Calculated properties

With DFT (r2SCAN), we obtain for Ba3NiO4 (I4/mmm) a formation energy of -2.30 eV per atom.
With DFT (r2SCAN), we obtain for L10 CoPt (uniaxially strained by +2.4% along [110]) (remark: without LO-TO splitting) a highest zone-center phonon of 215 cm⁻¹.
With hybrid DFT (HSE06), we obtain for MgHg6Te7 (R3m) (+0.8% uniaxial strain along [0001]) a calculated smallest direct gap of 0.162 eV.
Calculations on S7 Te1 Zr4 (R3m) with PET-OMat-S (machine-learned potential) yield an elastic constant C44 of 25.08 GPa, a Poisson's ratio (Hill average) of 0.230, a longitudinal speed of sound in a polycrystal of 4.234 km/s, a transverse speed of sound in a polycrystal of 2.507 km/s and an elastic Debye temperature of 283.0 K.